DFT results

GGA-PBEsol run on Cd6ZnTe7 (No. 160), neutral O in an interstitial position, 42-atom cell, from the pure elements finished: formation energy = -0.75 eV
N12 run on MgScCu2Ga2 (No. 164), neutral Ga antisite on the Sc site, 36-atom cell, from the pure elements (remark: doubtful: it includes the strain energy of another functional's geometry) finished: formation energy = 1.77 eV
HSE run on TiRhCu (I4mm), neutral Cu-on-Ti antisite, 27-atom cell, from the pure elements (remark: doubtful: it includes the strain energy of another functional's geometry) finished: formation energy = 1.92 eV
GGA-PBEsol run on ScFe5Ga7 (No. 44), neutral Fe antisite on the Ga site (next to 4 Fe, 9 Ga and 1 Sc), 26-atom cell, from the pure elements (remark: doubtful: it relaxed to a cell whose proportions differ from the given one's by over 8%) finished: formation energy = 0.74 eV
HSE run on IrNi3Ge2 (No. 26), neutral Ge monovacancy (next to 4 Ir and 5 Ni), 24-atom cell, from the pure elements (remark: doubtful: it includes the strain energy of another functional's geometry) finished: formation energy = 3.11 eV
PET-MAD-S 1.6 (machine-learned potential) run on ordered Zr0.75Ti0.25Te2 (No. 12), neutral F in an interstitial position, 24-atom cell, from the pure elements (remark: doubtful: it includes the strain energy of another functional's geometry) finished: formation energy = -2.27 eV
r²SCAN run on La2AgCu4Ge3 (P-4m2), neutral La vacancy, 30-atom cell, from the pure elements (remark: doubtful) finished: formation energy = 4.50 eV
SevenNet-0 (machine-learned potential) run on Au4In2Sb (No. 11), neutral In self-interstitial, 28-atom cell, from the pure elements finished: formation energy = 0.79 eV
rev-vdW-DF2 run on HfTiP (No. 157), neutral P monovacancy (next to 3 Hf and 6 Ti), 27-atom cell, from the pure elements (remark: doubtful: it includes the strain energy of another functional's geometry) finished: formation energy = 4.19 eV
PET-OMat-S (machine-learned potential) run on LaScGa2 (No. 123), neutral La antisite on the Ga site, 32-atom cell, from the pure elements finished: formation energy = 1.79 eV
optB88-vdW run on Nb14WMn (No. 123), neutral Mn antisite on the Nb site (site 4 of 5), 32-atom cell, from the pure elements (remark: doubtful: it includes the strain energy of another functional's geometry) finished: formation energy = 0.00 eV
optB86b-vdW run on V3GaC2 (P63/mmc), neutral V vacancy (6-fold site), 48-atom cell, from the pure elements (remark: doubtful: it includes the strain energy of another functional's geometry) finished: formation energy = 5.09 eV